[SevenNet-l3i5 (machine-learned potential)] Pb2HfTiO6 (Fm-3m, No. 225): cell volume per atom = 13 Å³/atom
[DFT-PBEsol] AuInGeSe2S2 (C2, No. 5), +1.6% [100] uniaxial strain, lateral dimensions fixed: strain energy per atom = 1.769 meV per atom, longitudinal stress in uniaxial tension (+) or compression (−) = 1.570 GPa
[rMS-RPBEl] YNbSe4 (C2/c, No. 15): N(E) within ~0.4 eV of EF = 0.091 states/eV per atom
[DFT-PBEsol] Hf2PtNiSi2 (R3m, No. 160) (remark: doubtful): average electron effective mass = 1.19 m_e
[DFT-PBEsol] Y2CoNi4Sn3 (P-4m2, No. 115): N(E) within ~0.2 eV of EF = 0.931 states/eV per atom, near-EF spin polarization = -23.78 %, largest on-site spin moment = 1.613 Bohr magnetons
[DFT-PBEsol] CaTiRhP2 (I-4m2, No. 119), fixed CaMnRhP2 cell: calculated band gap = 0.0 eV
[r2SCAN+D3(BJ)] CdI2-type SiS2, +2.25% shear, axes [0001] and [1-100]: calculated direct band gap = 2.314 eV
[DFT-PBEsol] B3AlN2As2 (Pm) (remark: without LO-TO splitting): highest Γ-point phonon frequency = 907 cm-1